First-principles data

compound; space group; case; functional; remark; result
LaCoPdSb2; P4/nmm, No. 129; (110)-oriented surface, film 9.0 angstroms in thickness; DFT (LDA); -; work function φ 4.32 eV
niobium subcarbide (Nb2C); Pbcn, No. 60; Ta at the Nb position, substituted fraction x = 1/16; mBEEF; -; DOS near EF (about ±0.4 eV) 0.493 states/eV per atom
Ni2PtF8; C2/m, No. 12; (001)-oriented surface, film 8.3 angstroms in thickness; DFT-HSE06; not the ground state; surface formation energy 0.13 J/m²
Ca4LaSe5; I4/mmm, No. 139; neutral Ca-site vacancy (site 2 of 2), 30-atom simulation cell; DFT-HSE06; -; DOS near EF (about ±0.4 eV) 0.055 states/eV per atom
FeCo4Ni7; P-1, No. 2; (001)-oriented surface, film 12.0 angstroms in thickness; DFT (LDA); doubtful: it includes the strain energy of another functional's geometry; surface formation energy 2.91 J/m²
Cd2Hg4Zn6Te5Se7; C2, No. 5; -; N12; doubtful: it includes the strain energy of another functional's geometry; formation energy from the elements -0.38 eV/atom
LaAg4Al2; I4/mmm, No. 139; -; DFT-PBEsol; -; mean atomic volume 18.8 A^3/atom
Sb2STe2; R-3m, No. 166; free-standing 2D crystal, number of layers: 2; rVV10; -; cleaving energy 0.43 J/m²
Rb3K2LiBi2; R-3m, No. 166; -; DFT-r2SCAN; -; electron effective mass m* 0.13 m₀
AgNCO; P21/m; Pd substituting for Ag, 1 in 8; DFT-PBEsol; -; "total magnetization of the cell 1 Bohr magnetons; maximum site-projected spin moment 0.616 Bohr magnetons"
Pt2NiZn; I4/mmm, No. 139; Au at the Pt position, substituted fraction x = 1/16; DFT-PBEsol; -; "DOS near EF (about ±0.4 eV) 0.933 states/eV per atom; near-EF spin polarization -35.71 %; total magnetization of the cell 6.727 Bohr magnetons; maximum site-projected spin moment 0.626 Bohr magnetons"
Cu2GeSSe2; Cmc21, No. 36; -; DFT-HSE06; -; formation energy from the elements -0.36 eV/atom
ZrTi5Pt4Ni2; Pm, No. 6; -; DFT-PBEsol; -; "average nearest-neighbor distance around Ti (CN = 11) 2.814 Å; average nearest-neighbor distance around Zr (CN = 11) 2.893 Å"
PtPdCu6; P4/mmm; neutral Cu-on-Pd antisite, 32-atom cell, from the pure elements; BEEF-vdW; doubtful: it includes the strain energy of another functional's geometry; energy of formation 0.15 eV
Ba2ZnAsSb; P21/m, No. 11; (010)-oriented surface, film 11.5 angstroms in thickness; vdW-DF3-opt2; -; VBM depth below vacuum 3.79 eV
orthorhombic vanadia; Pmmn, No. 59; P at the O position (2-fold site), with 5% phosphorus; DFT-PBEsol; -; "total magnetization of the cell 3.001 Bohr magnetons; maximum site-projected spin moment 0.597 Bohr magnetons"